Calculated properties

Hf4GeSi (101) surface (P4/mcc, tetragonal), 8.1 Å thick film by DFT-PBEsol -> DOS near EF (about ±0.2 eV) 0.725 states/eV per atom
SnPt2O6, neutral oxygen monovacancy (V_O) (next to 3 Pt) in a sheet, calculated in a cell of 27 atoms by sX-LDA (remark: doubtful: the run may have ended in a false, metastable or unconverged electronic or spin state) -> electron affinity χ 6.81 eV